Computed values

We ran r2SCAN+rVV10 on C10H16N2O4 (P21/c) and found that its EFG V_zz (N) is -8.98 ×10²¹ V/m², its asymmetry parameter of the electric field gradient at N is 0.47, its magnitude of e²qQ/h at the N site is 4.44 MHz and its highest N NQR frequency is 3.85 MHz.
When Cd(SO2)2(AsF6)2 (Fdd2) is calculated with DFT (r2SCAN), the EFG V_zz (S) is -17.2 ×10²¹ V/m², the asymmetry parameter of the electric field gradient at S is 0.59, the magnitude of e²qQ/h at the S site is 28.8 MHz and the highest S NQR frequency is 15.2 MHz.
We ran DFT (r2SCAN) on In4IrY (Cmcm) and found that its EFG V_zz (Y) is 8.41 ×10²¹ V/m² and its asymmetry parameter of the electric field gradient at Y is 0.19.
When Ag7Ba2Ga2 (C2/m) is calculated with DFT (r2SCAN), the EFG V_zz (Ba) is 14.2 ×10²¹ V/m², the asymmetry parameter of the electric field gradient at Ba is 0.30, the magnitude of e²qQ/h at the Ba site is 80.9 MHz, the highest Ba NQR frequency is 41.1 MHz, the EFG V_zz (Ga) is -4.06 ×10²¹ V/m² and the asymmetry parameter of the electric field gradient at Ga is 0.52.